DFT results

When SrCu2In5 in C2/m is calculated with HSE12, the computed bandgap is 0.00 eV. When the (010) facet of monoclinic silver gold sulfide (AgAuS2) in C2/m, monoclinic (film thickness 3.6 Å) is calculated with HISS, the computed bandgap is 0.00 eV.